Cr2PAs in Pmn21, (100) surface, 6.2 Å film by GGA-PBEsol (remark: doubtful) => E_surf 2.1 J m-2
ordered SnSe0.5Te0.5 (11-20) surface in R-3m, film thickness 4.3 Å by GGA-PBE (remark: doubtful: it includes the strain energy of another functional's geometry) => E_surf 0.1 J m-2
β-TaNO (0 0 1) surface in P21/c, film thickness 7.7 Å by AM05 (remark: doubtful: it includes the strain energy of another functional's geometry) => E_surf 1.8 J m-2
B31 NiSi (0 0 1) surface, film thickness 8.3 Å by GGA-PBEsol => E_surf 2.2 J m-2
Ca3Cu2O4Cl2 (1 0 1) surface in I4/mmm, film thickness 7.6 Å by GGA-PBE => E_surf 0.7 J m-2
HfTiGe2Si2 (1 0 0) surface in C2, film thickness 8.8 Å by PW91 (remark: doubtful: it includes the strain energy of another functional's geometry) => E_surf 1.4 J m-2
LaScSb (1 0 0) surface in I4/mmm, film thickness 4.5 Å by GGA-PBE (remark: doubtful: it includes the strain energy of another functional's geometry) => E_surf 1.0 J m-2
ordered Sn0.5Si0.5O2 (1 0 0) surface in Pmn21, film thickness 7.5 Å by GGA-PBEsol (remark: doubtful: it includes the strain energy of another functional's geometry) => E_surf 1.8 J m-2
Cd2ZnTe3 (1 0 0) surface in I-4m2, film thickness 6.8 Å by GGA-PBE => E_surf 0.2 J m-2
MoSi3C4 (11-20) surface in P3m1, film thickness 4.7 Å by WC (remark: doubtful: it includes the strain energy of another functional's geometry) => E_surf 2.6 J m-2
fcc Ir (0 0 1) surface, film thickness 9.6 Å by DFT-LDA (remark: doubtful: it includes the strain energy of another functional's geometry) => E_surf 3.9 J m-2
Ni3In in Pm-3m, (111) surface, 4.3 Å film by PET-OMat-S (machine-learned potential) => E_surf 1.3 J m-2
Ta2VC3 (0 1 0) surface in Immm, film thickness 8.7 Å by GGA-PBEsol => E_surf 1.6 J m-2
ordered Ga0.5Al0.5P (11-20) surface in R3m, film thickness 3.9 Å by PET-OMat-S+D3(BJ) (machine-learned potential) => E_surf 0.9 J m-2
ordered ZnS0.5Se0.5 (10-10) surface in P63mc, film thickness 6.7 Å by PET-OMat-S (machine-learned potential) => E_surf 0.4 J m-2
VS2 (1 0 0) surface in P42/mnm, film thickness 11.3 Å by GGA-PBE (remark: doubtful: it includes the strain energy of another functional's geometry) => E_surf 0.3 J m-2
ordered InP0.5Sb0.5 (11-20) surface in P3m1, film thickness 4.4 Å by PET-OMat-S+D3(BJ) (machine-learned potential) => E_surf 0.5 J m-2
C16 Zr2Ni in I4/mcm, (101) surface, 10.2 Å film by r²SCAN (remark: doubtful: it includes the strain energy of another functional's geometry) => E_surf 1.9 J m-2
stishovite (SiO2) in P42/mnm, (1 0 0)-oriented surface, film thickness 6.4 Å by RPBE (remark: doubtful: it includes the strain energy of another functional's geometry) => E_surf 0.7 J m-2; vs measured: SiO2 (phase not stated): mean surface energy = 0.287 J/m² (surface free energy in vacuo)
GeSi2C2Sn in Imm2, (100) surface, 9.3 Å film by PET-OMat-S (machine-learned potential) => E_surf 1.4 J m-2
YB12 (0 0 1) surface in Fm-3m, film thickness 3.7 Å by GGA-PBE => E_surf 3.5 J m-2
alpha-Li2O (1 1 1) surface, film thickness 15.9 Å by r²SCAN (remark: doubtful: it includes the strain energy of another functional's geometry) => E_surf 0.6 J m-2
PtNiSi2 (1 0 0) surface in Pmn21, film thickness 3.5 Å by GGA-PBE => E_surf 1.6 J m-2
CoZn (10-10) surface in P63/mmc, film thickness 6.8 Å by PET-OMat-S (machine-learned potential) => E_surf 1.1 J m-2
V2RuFe (1 1 0) surface in P4/mmm, film thickness 4.1 Å by GGA-PBEsol (remark: doubtful) => E_surf 2.6 J m-2
ordered Mg0.5Zn0.5O (1 0 0) surface in Pmn21, film thickness 9.8 Å by PET-MAD-S 1.6 (machine-learned potential) => E_surf 1.3 J m-2
MgLuYAl (1 1 0) surface in F-43m, film thickness 7.6 Å by GGA-PBEsol => E_surf 1.2 J m-2
hcp Li (0001) surface, film thickness 10.0 Å by r²SCAN => E_surf 0.5 J m-2
CoNiGeSi in Pmm2, (110) surface, 4.4 Å film by SevenNet-0 (machine-learned potential) (remark: doubtful: the cells may differ in a second way, such as a distortion that only some of them made, so their differences needn't come from the stated change) => E_surf 0.9 J m-2
CrFeSb2 (10-10) surface in P-3m1, film thickness 13.6 Å by PET-OMat-S (machine-learned potential) => E_surf 1.0 J m-2
SnPbSeTe in P4/nmm, (100) surface, 4.4 Å film by GGA-PBE (remark: doubtful: it includes the strain energy of another functional's geometry) => E_surf 0.2 J m-2
YScN2 (1 1 0) surface in P4/mmm, film thickness 11.7 Å by DFT-LDA (remark: doubtful: it includes the strain energy of another functional's geometry) => E_surf 1.2 J m-2